First-principles data

At the r2SCAN+U level, CrErTeO6 (P-31c) (at T = 600 K) shows a lattice thermal conductivity of 6.0 W/(m K), an isotopically pure lattice thermal conductivity of 6.0 W/(m K), a lattice thermal conductivity in 100 nm grains of 4.4 W/(m K), a lattice thermal diffusivity of 1.9 mm²/s, an isochoric heat capacity of 3.14 MJ/(m³ K) and a heat capacity weighted anharmonic linewidth percent of frequency of 1.7. According to r2SCAN+U, SrV2P4O14 (P-1) (at T = 600 K) has a frequency below which heat is carried in 100 nm grains (50%) of 103 cm-1 and a frequency below which heat is carried in 100 nm grains (90%) of 530 cm-1. At the r2SCAN+rVV10 level, hexagonal LaBr3 (P63/m) (at 600 K) shows a cubic forces at classical thermal displacements percent of harmonic of 25, a four phonon percent of heat carrying phonons scattering of 11 and a tunnelling percent of conductivity of 24. At the DFT (r2SCAN) level, NbScSi2O8 (I-4m2) shows a static permittivity of 14.4. At the DFT (r2SCAN) level, K2Se2O7 (C2/c) shows a strongest infrared line of 929 cm-1, a strongest infrared line's intensity of 711 km/mol, a total infrared intensity of 3424 km/mol and a highest polar longitudinal frequency of 992 cm-1. According to r2SCAN + spin-orbit coupling, β-SnS (Cmcm) (remark: The undoped crystal's own electrons and holes change the coefficient by 10 μV/K or more up to 10¹⁸ per cm³ at 600 K and up to 10¹⁹ at 900 K, and the second set's often at heavier doping and lower temperature too. Those values hang on the gap, and on giving electrons and holes the same relaxation time. r2SCAN usually makes a gap too narrow. HSE06 gives these bands a gap of 0.55 eV) has a undoped Seebeck coefficient (a, 300 K) of 454 μV/K, a undoped Seebeck coefficient (a, 600 K) of 278 μV/K, a undoped Seebeck coefficient (a, 900 K) of 211 μV/K, a undoped Seebeck coefficient (b, 300 K) of -561 μV/K, a undoped Seebeck coefficient (b, 600 K) of -379 μV/K and a undoped Seebeck coefficient (b, 900 K) of -317 μV/K. At the r2SCAN+rVV10 and r2SCAN level, TeSe (P1) shows an electron Frohlich coupling of 0.146, an electron polaron binding of 2.1 meV, an electron polaron mass of 0.13 m_e and a mean longitudinal polar phonon of 15 meV. According to r2SCAN + spin-orbit coupling, electrons in the conduction band of CsAuNH3 (C2/c) (remark: The undoped crystal's own electrons and holes change the coefficient by 10 μV/K or more up to 10¹⁸ per cm³ at 900 K, and the second set's often at heavier doping and lower temperature too. Those values hang on the gap, and on giving electrons and holes the same relaxation time. r2SCAN usually makes a gap too narrow. HSE06 gives these bands a gap of 1.08 eV) has a Seebeck coefficient at 300 K (doping 1e+18 per cm³) of -530 μV/K, a Seebeck coefficient at 300 K (doping 1e+19 per cm³) of -335 μV/K, a Seebeck coefficient at 300 K (doping 1e+20 per cm³) of -162 μV/K and a Seebeck coefficient at 300 K (doping 1e+21 per cm³) of -33 μV/K. According to r2SCAN+U, RbMoS2O8 (P-3) has a rms displacement along one axis at 298 K (Rb) of 0.148 Å, a rms displacement along one axis at 298 K (Mo) of 0.086 Å, a rms displacement along one axis at 298 K (S) of 0.091 Å and a rms displacement along one axis at 298 K (O) of 0.125 Å. According to r2SCAN + spin-orbit coupling, Ag4K2S3 (C2/m) (remark: The undoped crystal's own electrons and holes change the coefficient by 10 μV/K or more up to 10¹⁹ per cm³ at 600 K and up to 10¹⁹ at 900 K, and the second set's often at heavier doping and lower temperature too. Those values hang on the gap, and on giving electrons and holes the same relaxation time. r2SCAN usually makes a gap too narrow. HSE06 gives these bands a gap of 0.88 eV) has a undoped Seebeck coefficient (best conducting, 300 K) of 187 μV/K, a undoped Seebeck coefficient (best conducting, 600 K) of 158 μV/K, a undoped Seebeck coefficient (best conducting, 900 K) of 155 μV/K, a undoped Seebeck coefficient (second, 300 K) of -425 μV/K, a undoped Seebeck coefficient (second, 600 K) of -258 μV/K and a undoped Seebeck coefficient (second, 900 K) of -213 μV/K. According to r2SCAN and HSE06, CuZn2(AsO4)2 (P-1) has a highest polar longitudinal frequency of 918 cm-1. According to DFT (r2SCAN), fergusonite YNbO4 (C2/c) has a mean phonon frequency (Y) of 185 cm-1, a mean phonon frequency (Nb) of 264 cm-1 and a mean phonon frequency (O) of 440 cm-1.